DFT results

Within transition-state theory on optB88-vdW//r²SCAN+rVV10 (no better than guessing on published processes), the initial uptake of bis(ethylcyclopentadienyl)ruthenium after the inhibitor (dimethylamino)trimethylsilane (100 Pa; a full layer wherever it stays) on bare Ru(0001) versus α-cristobalite SiO2(101) with 4.9 single silanols per nm² (10 Pa precursor partial pressure) (remark: r2SCAN+rVV10 missed its lab check on sticking probabilities; first steps on ideal surfaces, not a film's selectivity; this approach missed its lab check on selectivity; uptake on Ru(0001) is rough; uptake on hydroxylated cristobalite may be too high) is found to have a log10 of the uptake rate on Ru(0001) over that on hydroxylated cristobalite (150 °C) of 39.1, a log10 of the uptake rate on Ru(0001) over that on hydroxylated cristobalite (250 °C) of 31.9 and a log10 of the uptake rate on Ru(0001) over that on hydroxylated cristobalite (350 °C) of 27.1.